DFT results

According to r2SCAN+rVV10, the reaction [S]* + Si2Cl6 → Cl* + [S]Si(SiCl3)Cl2* at a full inhibitor layer of butanethiol (bound by BuSH → C4H9* + S* + ½ H2; 2.7 per nm²) on pristine W(110) (lateral cell area: 1.48 nm²) (remark: an unconfirmed saddle) has a Bader atomic charge of the W atom taking part in the reaction, at the transition state of 0.26 e, a Bader atomic charge of the S atom taking part in the reaction, at the transition state of -0.87 e, a Bader atomic charge of the Si atom taking part in the reaction, at the transition state of 1.70 e and a Bader atomic charge of the Cl atom taking part in the reaction, at the transition state of -0.62 e.